When the reaction GeH4(g) → GeH3* + H* (dissociative adsorption; GeH3 goes to the Si adatom and H to the Si rest atom) at an adatom and the nearest rest atom (bare Si and bare Si) on clean Si(111)-2×2 with adatoms (1.54 nm² cell) is calculated with r2SCAN+rVV10, the zero-point vibrational energy (ZPVE) correction to the barrier height, measured from the adsorbed state is -0.09 eV, the change in the transition-state energy on including ZPE, versus separated reactants is -0.08 eV, the ΔZPE_ads before reaction is 0.01 eV and the ZPE(product) − ZPE(separated reactants) is 0.06 eV.